Formula, System, Theory, Remark, Segregation energy from its most stable site in bulk NiSi (negative if bound) [eV]
interstitial O at the asymmetric 104° grain boundary (2 -3 5)/(-1 0 -1) in MnP-type NiSi, "site ranked 49 of 156 from the most stable by a learned potential, 0.79 solute atoms per nm²", r²SCAN, not checked against measurements; may depend on the cell's size, -0.79